Calculated properties

## FLiN8Si4Sr4 (P4nc)
DFT-r2SCAN results
Pugh's ratio B/G: 1.49
compressional wave velocity: 7.74 km s⁻¹
S-wave velocity VS: 4.61 km s⁻¹
Debye sound velocity vD: 5.10 km s⁻¹
T_Debye: 641 K
theoretical minimum κL: 1.7 W/m·K

## Mg2Rh3Zn (Cmmm)
DFT-r2SCAN results
remark: metallic, and in good metals electrons carry most of the heat
Pugh's ratio B/G: 2.06
compressional wave velocity: 5.41 km s⁻¹
S-wave velocity VS: 2.93 km s⁻¹
Debye sound velocity vD: 3.27 km s⁻¹
T_Debye: 403 K
theoretical minimum κL: 1.1 W/m·K

## AgCSO3F3 (R-3)
r²SCAN+rVV10 results
Pugh's ratio B/G: 2.80
compressional wave velocity: 2.70 km s⁻¹
S-wave velocity VS: 1.33 km s⁻¹
Debye sound velocity vD: 1.49 km s⁻¹
T_Debye: 185 K
theoretical minimum κL: 0.52 W/m·K

## HfTa3C2 (P-3m1)
DFT-r2SCAN results
remark: metallic, and in good metals electrons carry most of the heat
Pugh's ratio B/G: 1.67
compressional wave velocity: 5.40 km s⁻¹
S-wave velocity VS: 3.12 km s⁻¹
Debye sound velocity vD: 3.46 km s⁻¹
T_Debye: 424 K
theoretical minimum κL: 1.1 W/m·K

## B6Ni20Zn3 (Fm-3m)
DFT-r2SCAN results
remark: metallic, and in good metals electrons carry most of the heat
Pugh's ratio B/G: 2.57
compressional wave velocity: 6.45 km s⁻¹
S-wave velocity VS: 3.26 km s⁻¹
Debye sound velocity vD: 3.66 km s⁻¹
T_Debye: 511 K
theoretical minimum κL: 1.6 W/m·K

## Al9Ca3Pd2 (Immm)
DFT-r2SCAN results
remark: metallic, and in good metals electrons carry most of the heat
Pugh's ratio B/G: 1.38
compressional wave velocity: 6.37 km s⁻¹
S-wave velocity VS: 3.87 km s⁻¹
Debye sound velocity vD: 4.28 km s⁻¹
T_Debye: 475 K
theoretical minimum κL: 1.1 W/m·K

## Ca2O6TaTi (P2_1/m)
r²SCAN+U results
Pugh's ratio B/G: 1.86
compressional wave velocity: 7.18 km s⁻¹
S-wave velocity VS: 4.02 km s⁻¹
Debye sound velocity vD: 4.47 km s⁻¹
T_Debye: 583 K
theoretical minimum κL: 1.6 W/m·K

## C9H10AgNO3 (P21)
r²SCAN+rVV10 results
Pugh's ratio B/G: 2.89
compressional wave velocity: 3.70 km s⁻¹
S-wave velocity VS: 1.80 km s⁻¹
Debye sound velocity vD: 2.02 km s⁻¹
T_Debye: 285 K
theoretical minimum κL: 0.91 W/m·K

## CaYNi2Ge4 (Amm2)
DFT-r2SCAN results
remark: metallic, and in good metals electrons carry most of the heat
Pugh's ratio B/G: 2.03
compressional wave velocity: 5.07 km s⁻¹
S-wave velocity VS: 2.76 km s⁻¹
Debye sound velocity vD: 3.08 km s⁻¹
T_Debye: 351 K
theoretical minimum κL: 0.86 W/m·K

## LaSiBi (Cmcm)
r²SCAN+rVV10 results
remark: metallic, and in good metals electrons carry most of the heat
Pugh's ratio B/G: 2.35
compressional wave velocity: 2.95 km s⁻¹
S-wave velocity VS: 1.54 km s⁻¹
Debye sound velocity vD: 1.72 km s⁻¹
T_Debye: 169 K
theoretical minimum κL: 0.37 W/m·K

## Al4CeNi (Cmcm)
DFT-r2SCAN results
remark: metallic, and in good metals electrons carry most of the heat
Pugh's ratio B/G: 1.27
compressional wave velocity: 6.12 km s⁻¹
S-wave velocity VS: 3.79 km s⁻¹
Debye sound velocity vD: 4.18 km s⁻¹
T_Debye: 478 K
theoretical minimum κL: 1.1 W/m·K

## C10F14NNa (P-1)
r²SCAN+rVV10 results
Pugh's ratio B/G: 2.90
compressional wave velocity: 3.10 km s⁻¹
S-wave velocity VS: 1.51 km s⁻¹
Debye sound velocity vD: 1.69 km s⁻¹
T_Debye: 225 K
theoretical minimum κL: 0.68 W/m·K

## C13H11Cl2NO2S (P-1)
r²SCAN+rVV10 results
Pugh's ratio B/G: 2.21
compressional wave velocity: 3.42 km s⁻¹
S-wave velocity VS: 1.82 km s⁻¹
Debye sound velocity vD: 2.03 km s⁻¹
T_Debye: 275 K
theoretical minimum κL: 0.81 W/m·K

## Ba4MnO8Ru (Cmmm)
r²SCAN+U results
Pugh's ratio B/G: 3.14
compressional wave velocity: 4.87 km s⁻¹
S-wave velocity VS: 2.30 km s⁻¹
Debye sound velocity vD: 2.59 km s⁻¹
T_Debye: 310 K
theoretical minimum κL: 0.85 W/m·K

## InVSe2 (P-6m2)
DFT-r2SCAN results
remark: metallic, and in good metals electrons carry most of the heat
Pugh's ratio B/G: 1.94
compressional wave velocity: 3.45 km s⁻¹
S-wave velocity VS: 1.91 km s⁻¹
Debye sound velocity vD: 2.13 km s⁻¹
T_Debye: 224 K
theoretical minimum κL: 0.51 W/m·K

## AlCu2Y5 (I4/mcm)
DFT-r2SCAN results
remark: metallic, and in good metals electrons carry most of the heat
Pugh's ratio B/G: 3.96
compressional wave velocity: 3.90 km s⁻¹
S-wave velocity VS: 1.70 km s⁻¹
Debye sound velocity vD: 1.92 km s⁻¹
T_Debye: 195 K
theoretical minimum κL: 0.48 W/m·K

## CuHf2Pt3 (P4mm)
DFT-r2SCAN results
remark: metallic, and in good metals electrons carry most of the heat
Pugh's ratio B/G: 2.68
compressional wave velocity: 4.17 km s⁻¹
S-wave velocity VS: 2.08 km s⁻¹
Debye sound velocity vD: 2.34 km s⁻¹
T_Debye: 272 K
theoretical minimum κL: 0.71 W/m·K

## MnNiO6Te (P4_2nm)
r²SCAN+U results
Pugh's ratio B/G: 1.95
compressional wave velocity: 7.59 km s⁻¹
S-wave velocity VS: 4.19 km s⁻¹
Debye sound velocity vD: 4.67 km s⁻¹
T_Debye: 640 K
theoretical minimum κL: 1.9 W/m·K

## HfPd2Sc (P4/mmm)
DFT-r2SCAN results
remark: metallic, and in good metals electrons carry most of the heat
Pugh's ratio B/G: 4.01
compressional wave velocity: 4.33 km s⁻¹
S-wave velocity VS: 1.87 km s⁻¹
Debye sound velocity vD: 2.11 km s⁻¹
T_Debye: 240 K
theoretical minimum κL: 0.65 W/m·K

## AgGdMg (P-62m)
DFT-r2SCAN results
remark: metallic, and in good metals electrons carry most of the heat
Pugh's ratio B/G: 2.64
compressional wave velocity: 3.64 km s⁻¹
S-wave velocity VS: 1.83 km s⁻¹
Debye sound velocity vD: 2.05 km s⁻¹
T_Debye: 212 K
theoretical minimum κL: 0.49 W/m·K

## FeMg3O4 (P2_1/m)
r²SCAN+U results
Pugh's ratio B/G: 1.67
compressional wave velocity: 8.32 km s⁻¹
S-wave velocity VS: 4.80 km s⁻¹
Debye sound velocity vD: 5.33 km s⁻¹
T_Debye: 748 K
theoretical minimum κL: 2.2 W/m·K

## AlIrLa (Pnma)
DFT-r2SCAN results
remark: metallic, and in good metals electrons carry most of the heat
Pugh's ratio B/G: 2.24
compressional wave velocity: 3.99 km s⁻¹
S-wave velocity VS: 2.11 km s⁻¹
Debye sound velocity vD: 2.36 km s⁻¹
T_Debye: 255 K
theoretical minimum κL: 0.60 W/m·K

## AgBiW2O8 (I-4)
DFT-r2SCAN results
Pugh's ratio B/G: 3.25
compressional wave velocity: 3.91 km s⁻¹
S-wave velocity VS: 1.82 km s⁻¹
Debye sound velocity vD: 2.05 km s⁻¹
T_Debye: 257 K
theoretical minimum κL: 0.74 W/m·K

## BaNi2Sb2 (C2/m)
DFT-r2SCAN results
remark: metallic, and in good metals electrons carry most of the heat
Pugh's ratio B/G: 2.11
compressional wave velocity: 3.50 km s⁻¹
S-wave velocity VS: 1.88 km s⁻¹
Debye sound velocity vD: 2.10 km s⁻¹
T_Debye: 219 K
theoretical minimum κL: 0.50 W/m·K